| Formula | Space group | System | Functional | Remark | Substitution energy E_sub [eV] |
|---|---|---|---|---|---|
| chalcopyrite copper aluminium disulphide | - | substitutional molybdenum impurity at the copper site, substituted fraction x = 1/8 | DFT-LDA | doubtful: it includes the strain energy of another functional's geometry | 4.14 |
| Tl2GeSe3 | P-1, no. 2 | substitutional vanadium impurity at the germanium site, substituted fraction x = 1/6 | HSE | doubtful: it includes the strain energy of another functional's geometry | -1.48 |
| Sr3V2O8 (strontium orthovanadate) | R-3m, no. 166 | substitutional niobium impurity at the strontium site (10-fold site), substituted fraction x = 1/6 | HSE | - | 5.82 |
| La2VIr4Si3 | P-4m2, no. 115 | substitutional germanium impurity at the silicon site (5-fold site), substituted fraction x = 1/9 | OFR2 | doubtful: it includes the strain energy of another functional's geometry | 0.59 |